Calculated properties

Calculations on silicon impurity at the CSL Σ3 (111)[11̄0] symmetric tilt boundary in face-centred cubic rhodium (area per solute atom of 0.75 nm²) with GGA-PBEsol (remark: the same calculation in r2SCAN missed its lab check) yield a segregation energy at the most stable site, relative to a substitutional site in bulk Rh (negative = favorable segregation) of -0.07 eV.